Computed values

Compound	Space group	Functional	Formation enthalpy [eV per atom]
ZnGaAlO4	I-4	r2SCAN+D3(BJ)	-2.3
tetragonal ordered Sn2.5Ge0.5C2	I-4, #82	PBEsol	0.7
Ta3VC2	Pm	N12	-0.6
rhombohedral ordered In0.8Ga0.2As	R3m, #160	r2SCAN	-0.4
tetragonal Ti2AgH2	I4/mmm, #139	LDA	-0.4
cubic CS2	Pa-3, #205	rVV10	0.1
tetragonal Nb3Te2	I4/mmm, #139	rev-vdW-DF2	-0.3
tetragonal LaAgOSe	P4/nmm, #129	r2SCAN+D3(BJ)-ATM	-2.2